Simulation summary

formula	space group	theory	remark	highest phonon wavenumber at q = 0 (without LO–TO splitting) [1/cm]
MgCd<sub>2</sub>O<sub>3</sub>	No. 9	r2SCAN	without LO-TO splitting	530
La3SbO7	Cmcm	r2SCAN	without LO-TO splitting	707